Computed values

According to r²SCAN, ordered LiTa₀.₅Nb₂.₅O₈ [P1, #1] has a theoretical smallest direct gap of 3.485 eV.

At the LC-ωPBE+SOC level, Ruddlesden–Popper O₁₀Sr₄Ti₃ ((001) plane strained biaxially by +1%) shows a theoretical smallest direct gap of 8.814 eV.

According to HISS+SOC, ordered Mg₀.₅Cd₀.₅Se [R3m, #160] has a theoretical smallest direct gap of 2.422 eV.

According to LDA, ordered Sc₀.₂₅Al₀.₇₅N [P3m1, #156] has a theoretical smallest direct gap of 2.940 eV.

At the HSE level, tetragonal S₂Si (sheared by +2.25% between the [110] and [001] axes) shows a theoretical smallest direct gap of 4.342 eV.

At the DD-RSH-CAM level, AlAsIn₂P₂ [Cm, #8] (P = 1.5 GPa) shows a theoretical smallest direct gap of 1.793 eV.

According to MS2, HfSnSSe3 [P3m1] (at 1.5 GPa) has a theoretical smallest direct gap of 1.215 eV.

At the GGA-PBEsol level, Ruddlesden-Popper F₇K₃Zn₂ ((100) plane strained biaxially by +0.8%) shows a theoretical smallest direct gap of 5.404 eV.

According to sX-LDA, CsNaMg2Sb2 [P-3m1] (on the lattice of CsNaCd2Sb2) has a theoretical smallest direct gap of 1.418 eV.

According to GGA-PBEsol, IrMgTlZr [F4̄3m, #216] (cell parameters taken from MgZrIrAl) has a theoretical smallest direct gap of 1.343 eV.

According to DD-r²SCANH, Bi4O4TeS [Cmmm] has a theoretical smallest direct gap of 1.890 eV.

At the B1WC level, Ga4AlP4Sb [Imm2] (-1% biaxial strain in the (001) plane) shows a theoretical smallest direct gap of 1.516 eV.